Calculated properties

PBE0-D3(BJ) run on gas-phase reaction SePh2 → SePh + Ph finished: Se-C distance to the leaving ligand in the reactant = 1.911 Å, total Wiberg-Mayer bond order to the leaving ligand = 1.00, relaxed force constant of the bond that breaks = 286 N/m, Bader charge on the leaving ligand in the reactant = -0.14 e, electronic dissociation energy to unrelaxed fragments = 320 kJ/mol
PBE0-D3(BJ) run on the gas-phase reaction Se(nPr)Cl → SeCl + nPr finished: Se-C distance to the leaving ligand in the reactant = 1.946 Å, total Wiberg-Mayer bond order to the leaving ligand = 0.99, relaxed force constant of the bond that breaks = 236 N/m, Bader charge on the leaving ligand in the reactant = 0.00 e, electronic dissociation energy to unrelaxed fragments = 305 kJ/mol